First-principles data

We ran r2SCAN+rVV10 on an adatom of H on free-standing monolayer WS2 (2H) under 2% biaxial tension (remark: not checked against measurements) and found that its binding energy of the free neutral atom to the sheet (positive if bound) is 0.52 eV.
When interstitial tellurium within the layer of free-standing single-layer 2H-MoTe$_2$ is calculated with rev-vdW-DF2 (remark: the same atoms are lower as another defect; not checked against measurements), the binding energy of the free neutral atom to the sheet (positive if bound) is -0.89 eV.
When free-standing 2H-WSe$_2$ monolayer with an adsorbed I atom is calculated with HSE06 (remark: not checked against measurements), the binding energy of the free neutral atom to the sheet (positive if bound) is 0.34 eV.
We ran rev-vdW-DF2 on free-standing 2H-MoS$_2$ monolayer with an adsorbed Pd atom (remark: not checked against measurements) and found that its binding energy of the free neutral atom to the sheet (positive if bound) is 2.34 eV.